First-principles data

Compound; Symmetry; Theory; Incompressibility [GPa]
CaLaZnSbO6; Cm, No. 8; SevenNet-0+D3(BJ) (machine-learned potential); 137